First-principles data

compound; space group; system; method; remark; result
Sb4Al3PAs6; R3m; -; DFT-PBEsol; "doubtful: it relaxed to a cell whose proportions differ from the given one's by over 8%; without LO-TO splitting"; top zone-centre optical mode 454 1/cm
Zn4SSeTe2; I-42m; -; Stillinger-Weber (force field); -; average volume per atom 24.9 Å³ per atom
Nb3B4; Immm; -; DFT-PBEsol; -; average DOS within approximately ±0.2 eV of the Fermi level 0.288 states/eV per atom
FrLi3S2; P-3m1; -1% biaxial strain in the (10-10) plane; DFT-PBEsol; -; "ΔE vs. the undeformed cell 0.252 meV atom⁻¹; average in-plane stress (tensile positive) -0.121 GPa"
KCaAt3; P63/mmc; -; DFT-r2SCAN; -; CBM effective mass 0.28 mₑ
Sn2Si2Ge3C; Cmm2; -; PBEsol+D3; -; "average DOS within approximately ±0.4 eV of the Fermi level 0.202 states/eV per atom; excess enthalpy over a mechanical mixture of Cmm2 Sn2Si5C and Cmm2 Sn2Ge5C -28.01 meV atom⁻¹"
L12 InNi3; -; -; r²SCAN+rVV10; -; "average DOS within approximately ±0.2 eV of the Fermi level 0.685 states/eV per atom; mean Fermi speed 2.982 10⁵ m/s; DOS spin polarization near EF -64.00 %; maximum local spin moment 0.356 Bohr magnetons"
PdNiRh4La2B2; I4/mmm; -; HSE12; -; average volume per atom 15.1 Å³ per atom
ZrNb2Mn; Immm; -; MACE-MPA-0 (machine-learned potential); -; B0 145 GPa
Cu3Ag2Ni; P2/m; -; r²SCAN+rVV10; -; average DOS within approximately ±0.2 eV of the Fermi level 0.402 states/eV per atom
Mn2C; I4/mcm; -; DFT-HSE06; doubtful: it relaxed to a cell whose proportions differ from the given one's by over 8%; total magnetic moment per atom 2.27 μ_B/atom
LuNaO2; P6_3/mmc; -1% [1-100] uniaxial strain; DFT-r2SCAN; -; "lowest optical-branch frequency at the BZ center (negative for an imaginary mode) 33.35 1/cm; direction-averaged optical dielectric constant 3.419; static refractive index n(0) averaged over directions 1.849"
In2Na2S3Se; C2; -; DFT-r2SCAN; -; CBM effective mass 0.28 mₑ
cubic Li3Sb; -; strained +1.2% in shear between [110] and [001]; DFT-HSE06; without LO-TO splitting; top zone-centre optical mode 349 1/cm
Ir2HfLa; P4/mmm; -; DFT (LDA); without LO-TO splitting; top zone-centre optical mode 176 1/cm
Al2Ta3Si4; C2; -; revTPSS; -; calculated E_gap 0.00 eV